Calculated properties

gas-phase reaction Ta(NtBu)(NMe2)3 + HF → Ta(NtBu)F(NMe2)2 + HNMe2
functional: PBE0-D3(BJ)
magnitude of the imaginary vibrational frequency at the first-order saddle point: 192 1/cm
internuclear distance of the partially broken F-H bond in the activated complex: 1.071 Å
internuclear distance of the partially broken Ta-N bond in the activated complex: 2.122 Å
length of the incipient N-H bond at the first-order saddle point: 1.364 Å
length of the incipient Ta-F bond at the first-order saddle point: 2.716 Å

HfCp(NMe2)3 adsorbed on bare TiN(111), ending in Ti, adsorbed as the whole molecule, 0.68 per square nanometre
functional: rev-vdW-DF2
remark: the same calculation in r2SCAN+rVV10 missed its lab check; partly dissociated, with a bond stretched by over 18%; at best metastable, as a reacted form is lower in r2SCAN+rVV10
ΔE_ads (negative means binding): -3.33 eV

organosilicate glass (SiCOH) with one methyl group to three Si (modelled as Si30C10O55H30), reaction Si-CH3 + HF → Si-F + CH4 of one molecule with one Si-CH3 bond, at one 1.84 Å bond picked for a low transition state, with the attacked Si bonded to 3 O and 1 C, and the leaving C to 3 H and 1 Si at angles of 110°, 111° and 112° to the bond
functional: transition-state theory on r²SCAN+rVV10
remark: not checked against measurements; the glass is a bond-switching model; no tunnelling or back reaction
log10(A/s⁻¹) at 25 °C (ZPE term included in A): 13.6
log10 of the rate constant in s⁻¹ from the pre-reaction complex at 400 °C: 0.3
log10 of the number of reactions per bond per second at 400 °C when equilibrated with the gas at 1 bar: -3.4
log10(A/s⁻¹) at 400 °C (ZPE term included in A): 12.6
log10 of the rate constant in s⁻¹ from the pre-reaction complex at 900 °C: 5.3
log10 of the number of reactions per bond per second at 900 °C when equilibrated with the gas at 1 bar: 0.5

O_i defect in amorphous In-Ga-Zn oxide, cation ratio In:Ga:Zn = 10:1:1, peroxide dumbbell when relaxed at charge 0, O–In 2.28/2.28 Å at one end, O–Ga 1.92 Å and O–In 2.23/2.60 Å at the other
functional: DD-PBE0
remark: a learned potential made the glass; not checked against measurements, and a related check on crystals missed; a single hole may be bound too weakly; one site in one model; includes a lasting rearrangement of the glass
effective Hubbard correlation energy U of the defect: -0.58 eV

amorphous In-Ga-Zn oxide (In:Ga:Zn = 2:3:1), O atom (bonded to 3 Ga at 1.86 to 1.91 Å), defect-free, quenched sample 1
functional: HSE06 on r²SCAN geometries
remark: such values missed their lab check; a learned potential made the glass
C_Q (e²qQ/h) of ¹⁷O: 5.30 MHz

gas-phase addition Ta((CH3)3CN)(N(CH3)2)3 + BH3 → TaH(BH2NC(CH3)3)(N(CH3)2)3
functional: PW6B95-D3(BJ)//ωB97X-D3(BJ)
remark: not checked against measurements
Δ_rH(298 K): -135.6 kJ/mol

BaIn [Cmcm], geometry optimized at the r²SCAN level, axis convention c < a < b
functional: r²SCAN + SOC + Boltzmann transport with a constant mean free path
remark: not checked against measurements
transverse Lorentz-force magnetoresistance Δρ/ρ (mean over three axes, B × MFP = 100 T nm): 3.3 %
transverse Lorentz-force magnetoresistance Δρ/ρ (mean over three axes, B × MFP = 1000 T nm): 100 %
orbital Δρ/ρ (B ∥ I, three-axis average, Bℓ = 100 T nm): 1.2 %
orbital Δρ/ρ (B ∥ I, three-axis average, Bℓ = 1000 T nm): 18 %

amorphous TiO2 with 4.1 OH per nm², reaction Ru(tmm)(CO)3 → Ru(tmm)(CO)2* + CO (Ru(tmm)(CO)3 = tricarbonyl(trimethylenemethane)ruthenium) at a full inhibitor layer of 3-hexyne (bound by hexyne + H* → C6H11*; 2.7 per nm²), 1.46 nm² cell, gas at 10 Pa
functional: transition-state theory on r²SCAN+rVV10
remark: not checked against measurements; one patch of a glass that a learned potential made; with estimated vibrations
Arrhenius activation energy for product desorption into the gas phase at 250 °C: 0.26 eV
log10 of the pre-exponential factor for product desorption in s⁻¹ at 250 °C: 14.3
log10(k_des/s⁻¹) of the gaseous product at 250 °C: 11.8

monoclinic HfO2 [P21/c], Ta migration by the interstitial mechanism, path: the lowest for long-range travel along one line, charge +2
functional: DFT (PBEsol)
remark: not checked against measurements
barrier height for migration: 2.62 eV

Si (elemental silicon) [Fd3̄m], Pt substituting for Si at the interstitial-type Frank partial, Burgers vector 1/3⟨111⟩, line along ⟨110⟩, fault plane (111), core structure: 5/7 ring, with every atom fourfold, one defect per 15.4 Å of line
functional: r2SCAN meta-GGA
remark: not checked against measurements
ε(+1/0) − E_VBM in the bulk: 0.25 eV
ε(0/-1) − E_VBM in the bulk: 0.66 eV

CsCl-type RuAl Σ5(310)[001] STGB decorated with O interstitials, segregant areal density 1.18 nm^-2
functional: r2SCAN meta-GGA
remark: not checked against measurements
segregation energy relative to the equivalent site in bulk RuAl (negative if bound), most stable site: -1.70 eV

a-InZnO (In:Zn = 1:3), O atom (bonded to 3 In and 1 Zn; 2.96 Å from the defect) at an O vacancy holding one H (charge +1; as H on metal; the missing O was bonded to 2 In and 2 Zn; nearest metals In at 2.1 Å, Zn at 2.2 Å, In at 2.5 Å, Zn at 2.7 Å and Zn at 2.7 Å)
functional: r2SCAN meta-GGA
remark: such values missed their lab check; a learned potential made the glass
C_Q (e²qQ/h) of ¹⁷O: 2.55 MHz
asymmetry parameter of the nuclear quadrupole interaction: 0.60

aqueous cleavage of the Si-Si bond of SiH3-SiH3 (a cluster model of silicon) by HO2⁻ (keeping its O-O bond), associative pathway, 3 additional explicit waters, etchant concentration 1 mol/L
functional: PBE0-D3(BJ)/SMD//B3LYP-D4
remark: this method missed its lab check
maximum Gibbs energy rise from the reactants or any minimum to a later transition state at 25 °C: 63.6 kJ/mol
log10 of the reaction rate per bond in 1/s from the Eyring equation at 25 °C with 1 M etchant: 1.7

adsorbed CCC on Mo(321)
functional: rev-vdW-DF2
d(C_ads–Mo_surf), shortest: 2.13 Å
longest C-C bond length in the adsorbate: 1.46 Å

body-centered cubic Mo(100) covered by a thin melt-quenched SiC overlayer, areal atomic density of layer 44 nm⁻², 2 samples averaged, 159 Å² periodic surface cell
functional: r2SCAN meta-GGA
remark: not checked against measurements; a learned potential made the layer; the bare face reconstructs in this cell
share of surface-reflected electrons that conserve k∥: 0.59
interband share of electron reflection: 0.33

gas-phase reaction Mg(acac)2(py) → Mg(acac)2 + pyridine, acac: acetylacetonato, py: pyridine
functional: PBE0-D3(BJ)
r(Mg-N), leaving ligand, reactant geometry: 2.200 Å
sum of Wiberg-Mayer bond orders to the leaving ligand: 0.14
relaxed force constant of the dissociating bond: 69 N/m
q_Bader(LG), reactant (LG = leaving group): 0.02 e
vertical electronic dissociation energy (unrelaxed fragments): 115 kJ/mol

Si0.5Ge0.5(100)-(2×1), with one H on each dimer atom, C atom (in C5H13AlO; bonded to 3 H and C; one of 2 alike) of reacted AlMe2(OiPr) (inserted into a surface Ge-Si bond), coverage 0.82 per nm²
functional: PBEsol ΔSCF on r²SCAN+rVV10 geometries
remark: not checked against measurements; one random arrangement of the alloy; other products may be lower
C 1s binding energy shift relative to C bonded to 3 H and C in gas-phase AlMe2(OiPr): -0.46 eV

*SiHN(CH₃)₂ → *N(CH₃)₂ + *SiH on the Si-terminated (101̄2) facet of NbSi₂
functional: optB88-vdW//rev-vdW-DF2
remark: the same calculation in rev-vdW-DF2 missed its lab check; the barrier may be too low, as DFT didn't follow the whole path
E_a from the adsorbed reactant: 0.28 eV

free pair of neutral zinc and mercury atoms, lowest-lying state found, unrestricted orbitals
functional: scalar-relativistic LDA
remark: unlike r2SCAN's
excess of α over β electrons at an interatomic distance of 1.3 Å: 0.00

HfI4 adsorbed on bare CoSi2(111), ending in a Si-Co-Si trilayer, coverage 0.91 per nm², reacted: split into HfI3 (on Co and Si) and I (on Co and Si), 1 Hf-I bond opened
functional: rev-vdW-DF2
remark: not checked against measurements; other products may be lower
E_ads for reactive adsorption from the gas phase (negative if exothermic): -2.43 eV

reactant complex of the gas-phase reaction Si(CH3)2(N(CH3)2)2 + Si(OH)(CH3)(OSiH3)2 → Si(CH3)(OSiH3)2(OSi(CH3)2(N(CH3)2)) + HN(CH3)2, singlet; second reactant: a molecular model of a silanol beside a methyl; surface modeled: a low-k organosilicate
functional: PBE0-D3(BJ)//ωB97X-D3(BJ)
remark: not checked against measurements
enthalpy relative to the separated reactants at 298 K: -50.7 kJ/mol

Si₄₄N₆₂H₂₆ model of a-SiN:H with 20% hydrogen content, reaction Si-N + CH3OH → Si-OCH3 + H-N of one molecule with one Si-N bond, at one 1.79 Å bond picked for a low transition state, with the attacked Si bonded to 1 H and 3 N, and the leaving N to 1 H and 2 Si at angles of 119° and 126° to the bond, in the product
functional: r²SCAN+rVV10
remark: the glass is a bond-switching model
partial charge of the attacked silicon from Bader analysis: 3.04 e
partial charge (Bader) on the leaving N: -1.69 e
Bader charge on the O atom of the molecule: -1.40 e
q_Bader(transferred H): 0.49 e

gaseous GeCl2(NHMe2), name: dichloro(dimethylamine)germanium
functional: ωB97X-D3(BJ)
zero point energy (ZPE): 2.693 eV

polar orthorhombic (Pca21) HfO₂ with Gd on 12.5% of the cation sites and compensating vacancies on 3.12% of the O sites, film orientation (111), biaxial strain +2%, alloy model: one Hf₂₈Gd₄O₆₂ SQS, domain state: single, tensor axes: 1 = long axis, 3 = P direction from the fluorite reference
functional: DFT-LDA
remark: not checked against measurements; the polar phase is strongly distorted
C11: 307 GPa
C22: 379 GPa
C33: 382 GPa
C23: 130 GPa
C13: 103 GPa
C12: 129 GPa

gaseous Cu(OH)2⁺, cation of: dihydroxocopper
functional: ωB97M-V//ωB97X-D3(BJ)
multiplicity of the most stable spin state: 3

O-deficient, Cr-doped monoclinic Hf₀.₅Zr₀.₅O₂ (P21/c), 18.8% of cation sites holding Cr and 4.69% of O sites empty for charge neutrality, 0 GPa, Hf₁₃Zr₁₃Cr₆O₆₁ quasirandom supercell, single configuration
functional: DFT (PBEsol)
remark: the gap is narrow, which makes responses unsure
mean static relative permittivity at constant strain: 19.6
lowest principal static dielectric constant at constant strain: 16.8
intermediate principal static dielectric constant at constant strain: 21.0
largest principal static dielectric constant at fixed strain: 21.1

gas-phase ion-pair formation e⁻ + SiMe3(OEt) → SiMe2(OEt)⁺ + CH3⁻ + e⁻
functional: CCSD(T)//ωB97X-D3(BJ)
remark: not checked against measurements
thermochemical threshold at 0 K: 9.85 eV

HfMoP [P6̄2m], r2SCAN lattice parameters and atomic positions
functional: r²SCAN + SOC + Boltzmann transport with a constant relaxation time
remark: the same calculation in r2SCAN missed its lab check on Hall coefficients for a constant mean free path; the mean Hall coefficient's sign depends on the scattering that is assumed; so anisotropic that a polycrystal's value can lie far from the mean
ordinary Hall coefficient for B ∥ a and ω_cτ ≪ 1 at 295 K (R_H < 0 for electrons): 2.19 ×10⁻¹⁰ m³/C
R_H (ordinary, B → 0, B ∥ c, T = 295 K, negative if electron-like): -7.04 ×10⁻¹⁰ m³/C
orientationally averaged weak-field ordinary Hall coefficient at 295 K: -0.889 ×10⁻¹⁰ m³/C

bare Ru(0001) vs. methylated a-SiO₂ as a SiOCH model (2.8 nm⁻² Si-CH₃, 1.4 nm⁻² OH), initial uptake of (2,4-dimethylpentadienyl)(ethylcyclopentadienyl)ruthenium after the inhibitor (dimethylamino)trimethylsilane (100 Pa; a layer with a one-molecule gap in each cell wherever it stays, which leaves SiOCH with none), precursor partial pressure 10 Pa
functional: transition-state theory on optB88-vdW//r²SCAN+rVV10 (no better than guessing on published processes)
remark: r2SCAN+rVV10 missed its lab check on sticking probabilities; first steps on ideal surfaces, not a film's selectivity; one patch of a glass that a learned potential made; the limits are for a further step that takes 1 s or no time; the slab may have a lower form; this approach missed its lab check on selectivity; uptake on Ru(0001) may be too high; uptake on SiOCH may be too low
lower limit of log_10[R_uptake(Ru(0001))/R_uptake(SiOCH)] at 150 °C: 7.4
upper limit of log10 of the uptake rate on Ru(0001) over that on SiOCH at 150 °C: 8.9

Cu (111), bare, HfCl4 adsorbed on a full inhibitor layer of 3-hexyne (bound by hexyne → C6H9* + ½ H2; 2.7 per nm²), less one molecule per cell,, 1.48 nm² of surface per supercell
functional: r²SCAN+rVV10
minimum Cl(molecule)–Cu(surface) distance: 2.39 Å
minimum Hf(molecule)–Cu(surface) distance: 2.73 Å
d(Hf_mol···C_inh), shortest: 2.26 Å
vertical distance of the precursor's Hf above the undisturbed layer's highest heavy atom: -0.9 Å
net Bader charge of the adsorbed molecule: -0.26 e

gas-phase dissociative ionization e⁻ + Mo(NtBu)Me → Mo(NtBu)⁺ + CH3 + 2 e⁻
functional: ωB97M-V//ωB97X-D3(BJ)
remark: not checked against measurements
thermochemical threshold at 0 K: 8.84 eV

Cu/1H-WSe₂ free-standing monolayer with one Se2 double vacancy, both Se atoms of a column removed (one Cu atom), at its final position after adsorption
functional: r²SCAN+rVV10
Bader charge of Cu: 0.08 e
Hirshfeld atomic spin moment, Cu: 0.07 μ_B
spin moment of the whole cell (N↑ − N↓): 1 μ_B
d_min(Cu–W): 2.56 Å